Simulation summary

Compound & Symmetry & Case & Theory & Remark & Result \\
\hline
beta-ZnP$_{2}$ & - & self-trapped electron polaron & r2SCAN & no self-trapped carrier was found & self-trapping energy 0.00 eV \\
Ag10Si4O13 & P-1 & Sr on Ag's site, site 2i at 0.21 0.17 0.56, in equilibrium with the phases into which the crystal would decompose & r²SCAN with HSE06 band edges & - & ΔH$_{f}$ (E$_{F}$ = E$_{VBM}$ + E$_{g}$/2) 0.39 eV \\
SrSiN2 & P21/c & C on N's site, site 4e at 0.28 0.73 0.12 & r²SCAN with HSE06 band edges & - & emission linewidth at 300 K for electron capture by the 0 charge state 0.59 eV \\
CuMnCr$_{4}$Se$_{8}$(311) surface & F$\bar{4}$3m & terminated by 2 Se (out of 3 Se) over Se & r2SCAN & - & WF 5.54 eV \\